## amorphous SiO2 film surface with an areal OH density of 4.1/nm², reaction [C2H3O2]* + Ru(EtCp)(dmpd) → dmpd* + [C2H3O2]Ru(EtCp) (Ru(EtCp)(dmpd) = (2,4-dimethylpentadienyl)(ethylcyclopentadienyl)ruthenium) at a full inhibitor layer of acetic acid (bound by AcOH + OH* → C2H3O2* + H2O; 3.4 per nm²), less one molecule per cell,, 1.45 nm² slab cell, gas phase at 10 Pa
transition-state theory on optB88-vdW//r2SCAN+rVV10 results
remark: not checked against measurements; a higher saddle may lie on the way; from a constrained structure, not a true saddle; one patch of a glass that a learned potential made; the slab has a lower form; with estimated vibrations
log10 of the rate constant of the reaction from the adsorbed state in s⁻¹ (250 °C): -26.4

## TS(Co(CH2CHCH2)(CO)3 + SiH4 → Co(SiH3)(CO)3 + CH3CHCH2, gas-phase silylation), via the spin-singlet route
ωB97X-D3(BJ) results
Co-C distance (breaking bond): 2.11 Å
Co-C Mayer bond order (breaking bond): 0.74
H-Si distance (breaking bond): 2.49 Å
H-Si Mayer bond order (breaking bond): 0.05
Co-Si distance (forming bond): 2.28 Å
Co-Si Mayer bond order (forming bond): 0.81

## hydroxylated alpha-phase Al2O3 (0001) with 15.3 × 10¹⁴ bridging OH groups per cm², C atom (bonded to 3 H and C; one of 3 alike) of intact adsorbed AlEt3, θ = 0.73 nm⁻²
HSE06 ΔSCF on r2SCAN+rVV10 geometries results
remark: not checked against measurements
core-level C 1s binding-energy shift (relative to C bonded to 3 H and C in gaseous AlEt3): -1.74 eV

## the gas-phase dissociation CH3CF=CH2⁺ → CH2CFCH2⁺ + H, parent molecule: 2-fluoropropene
ωB97M-V//ωB97X-D3(BJ) results
remark: not checked against measurements
dissociation energy at 0 K: 2.86 eV